{"formula": "SrGa₃Ge", "sg": "I4mm, tetragonal", "case": "start: PBEsol", "xc": "G₀W₀@PBEsol", "PBEsol+G0W0 quasiparticle lifetime of electrons 2 eV above the Fermi level [fs]": 10.6, "inelastic mean free path λ for electrons at 2 eV from one-shot GW with a PBEsol starting point [nm]": 7.8, "τh at 2 eV (G₀W₀, PBEsol starting point) [fs]": 10.3, "hole IMFP at 2 eV from PBEsol-based G0W0 [nm]": 6.3, "inelastic mean free path λ for electrons at 5 eV from one-shot GW with a PBEsol starting point [nm]": 1.5}
{"formula": "D03 FeCo₃", "xc": "G₀W₀@PBEsol", "PBEsol+G0W0 quasiparticle lifetime of electrons 2 eV above the Fermi level [fs]": 2.5, "inelastic mean free path λ for electrons at 2 eV from one-shot GW with a PBEsol starting point [nm]": 2.0, "inelastic mean free path λ for electrons at 5 eV from one-shot GW with a PBEsol starting point [nm]": 1.2, "τh at 2 eV (G₀W₀, PBEsol starting point) [fs]": 3.1, "hole IMFP at 2 eV from PBEsol-based G0W0 [nm]": 0.6, "majority/minority spin ratio of the hot-electron mean free path at 2 eV from one-shot GW on top of PBEsol": 13.4}
{"formula": "Ni₃Sb₂Te₂", "sg": "Cm, monoclinic", "case": "start: PBEsol", "xc": "G₀W₀@PBEsol", "PBEsol+G0W0 quasiparticle lifetime of electrons 2 eV above the Fermi level [fs]": 6.4, "inelastic mean free path λ for electrons at 2 eV from one-shot GW with a PBEsol starting point [nm]": 4.6, "τh at 2 eV (G₀W₀, PBEsol starting point) [fs]": 4.6, "hole IMFP at 2 eV from PBEsol-based G0W0 [nm]": 0.4, "inelastic mean free path λ for electrons at 5 eV from one-shot GW with a PBEsol starting point [nm]": 2.18}
{"formula": "Co₂Ni", "sg": "Pnma, orthorhombic", "xc": "G₀W₀@PBEsol", "PBEsol+G0W0 quasiparticle lifetime of electrons 2 eV above the Fermi level [fs]": 2.8, "inelastic mean free path λ for electrons at 2 eV from one-shot GW with a PBEsol starting point [nm]": 2.7, "inelastic mean free path λ for electrons at 5 eV from one-shot GW with a PBEsol starting point [nm]": 1.6, "τh at 2 eV (G₀W₀, PBEsol starting point) [fs]": 2.1, "hole IMFP at 2 eV from PBEsol-based G0W0 [nm]": 0.4, "majority/minority spin ratio of the hot-electron mean free path at 2 eV from one-shot GW on top of PBEsol": 8.7}